We ran LDA (VWN) on elemental rubidium (space group I4$_{1}$/amd) (remark: doubtful: it includes the strain energy of another functional's geometry) and found that its structural energy difference ΔE relative to the bcc phase is 58.61 meV/atom.

We ran HSE03 on hexagonal close-packed molybdenum (remark: doubtful: it includes the strain energy of another functional's geometry) and found that its structural energy difference ΔE relative to the bcc phase is 542.4 meV/atom.

We ran RPA@r2SCAN on 9R Li (space group R-3m) (remark: doubtful: it includes the strain energy of another functional's geometry) and found that its structural energy difference ΔE relative to the bcc phase is -7.54 meV/atom.

We ran RPA@r2SCAN on hcp Pd (space group P63/mmc) and found that its structural energy difference ΔE relative to the bcc phase is 10.54 meV/atom.

We ran RPA@r2SCAN on niobium metal (space group Fd$\bar{3}$m) and found that its structural energy difference ΔE relative to the bcc phase is 143.9 meV/atom.